| Formula | Case | Method | Remark | Result |
|---|---|---|---|---|
| cobalt atom replacing aluminum at the Σ3 [1-10](112) symmetric tilt grain boundary in RuAl of CsCl type | A = 0.87 nm² per solute | RPBE | not checked against measurements | Rice-Wang change in cleavage work per impurity atom (negative when embrittling), impurity left in place on cleavage 0.21 eV |
| amorphous InGaZnO4 (cooled at 270 K/ps) | O atom (bonded to 1 Ga and 3 Zn; 3.00 Å from the defect) at an O vacancy holding one H (charge +1; as H on metal; the missing O was bonded to 2 In and 2 Zn; nearest metals Zn at 2.0 Å, Zn at 2.0 Å, In at 2.1 Å, Zn at 3.2 Å and Ga at 3.3 Å) | LAK on r2SCAN geometries | such values missed their lab check; a learned potential made the glass; includes a lasting rearrangement of the glass | ¹⁷O quadrupolar coupling constant C_Q -3.19 MHz |
| (001)-oriented polar orthorhombic Hf<sub>0.5</sub>Zr<sub>0.5</sub>O<sub>2</sub> (space group Pca2_1) between short-circuited (110)-oriented tungsten electrodes | 8 cation planes thick, ordered alloy, bcc W strained to fit the film, abrupt single-domain model, polarization counted from cubic fluorite, with 1/2 O added and 1/2 H added for each outermost cation at its top interface, polarized away from the top interface, planes counted from the interface that the polarization points away from | r2SCAN+rVV10 | not checked against measurements | average Bader charge of the cations in cation plane 1 2.62 e; average Bader charge of the cations in cation plane 2 2.67 e; average Bader charge of the cations in cation plane 3 2.67 e; average Bader charge of the cations in cation plane 4 2.67 e; average Bader charge of the cations in cation plane 5 2.67 e; average Bader charge of the cations in cation plane 6 2.67 e |
| fluorinated (111) surface of cubic bixbyite In<sub>2</sub>O<sub>3</sub>, 3.4 F atoms/nm² | reaction In(HCOO)2* + F* + HCOOH(g) → In(HCOO)3* + HF(g) at a top In atom (originally bonded to 3 O and 3 F), periodic surface cell, 1.78 nm² in area | RPBE//r2SCAN+rVV10 | not checked against measurements; a state may be metastable | ΔE<sub>uptake</sub> of the ligand 0.59 eV |
| O dangling bond (backed by one Si) near the interface of SiO2 on Si(111) | depth 4.2 Å in a-SiO<sub>2</sub> from interface 1, Fermi level at the Si valence-band maximum, referenced to H<sub>2</sub> molecules | HSE06 | one site in one model; the defect moves or rebonds away from this site; not checked against measurements | defect formation energy from the H-passivated site, charge state +1 0.24 eV |
| 4H-SiC(0001), with one H on each top Si atom | reaction Si-H* + HfCl4 → Si-HfCl3* + HCl (ligand exchange on a hydrogen-ended surface), slab model with a 0.98 nm² lateral cell | rev-vdW-DF2//r2SCAN+rVV10 | not checked against measurements; on the hexagonally stacked one of this polytype's two terraces | adsorption energy of the reactant before it reacts (negative values mean binding) -0.31 eV; energy of the separated products relative to the separated reactants 2.11 eV; reaction energy ΔE, separated reactants → adsorbed products (before desorption) 1.92 eV; energy cost of desorbing the gaseous product from the surface 0.19 eV |
| gaseous Co(SiH2Cl)(tmeda)Cl | tmeda: tetramethylethylenediamine | r2SCAN-D4//ωB97X-D3(BJ) | - | energy of the doublet relative to the quartet 18.8 kJ/mol |
| the aqueous cleavage of the Ga-P bond of Ga(OH)2(H2O)-PH2 (a cluster model of GaP) by HF | 4 further explicit waters, etchant at 1 mol/L, a path on which the metal first binds the new group | ωB97M-V/SMD//B3LYP-D4 | this method missed its lab check; the change with temperature is unreliable; the metal has fewer neighbors than in many solids, so may react far more easily than its film; the metal may hold too few waters; ωB97M-V's barriers on metals are below measured ones | ΔG‡ at 80 °C (maximum rise in G from the reactants or any prior on- or off-path minimum) 73.7 kJ/mol; base-10 logarithm of the per-bond Eyring rate in s⁻¹ at 80 °C and an etchant concentration of 1 mol L⁻¹ 2.0 |